Calculated properties

1. 2H-MoS₂, F_S: DD-RSH-CAM (remark: this method missed its lab check on levels) classical barrier to nonradiative capture (electron capture at charge +1) 0.21 eV, emission peak if radiative (electron capture at charge +1) 0.55 eV